Calculated properties

1. Ti_2 cluster on monolayer MoTe<sub>2</sub>, lowest-energy flat-lying configuration: r²SCAN+rVV10 (remark: its magnetic state differs between methods) min. d(Ti–Ti), intracluster 2.93 Å, d<sub>min</sub>(Te_surf) 2.67 Å, net atomic charge summed over the cluster, Bader method 1.54 e, net Hirshfeld spin moment of the cluster 5.0 μB, adhesion energy from a single-point free-cluster reference at the supported geometry (positive if bound) 3.22 eV